With DFT-r2SCAN, we obtain for H in hcp Ru at the symmetric tilt grain boundary with boundary plane (101̄2) and rotation axis [12̄10] (Γ = 1/0.69 atoms/nm²) (remark: this method missed its lab check) a solute binding energy at the most stable site relative to an interstitial site in bulk Ru, negative if bound of -0.09 eV.